{"compound": "In2AlSb2As", "space_group": "P3m1, No. 156", "system": "neutral H_i center, 24-atom host supercell", "method": "PBEsol", "largest displacement of a host atom [Å]": 0.552}
{"compound": "GeSi4", "space_group": "Cm", "system": "neutral Si vacancy (site 2 of 5), 30-atom cell, Si-rich", "method": "PET-MAD-S 1.6 (machine-learned potential)", "defect formation enthalpy ΔHf [eV]": 3.9}
{"compound": "GeC", "space_group": "P63/mmc", "system": "sheet, 1 layer", "method": "HSE06", "electron affinity [eV]": 2.4}
{"compound": "Ti2Te2P", "space_group": "R-3m, No. 166", "system": "2D sheet, number of layers: 1", "method": "PBE+D3(BJ)", "work function Φ [eV]": 4.9}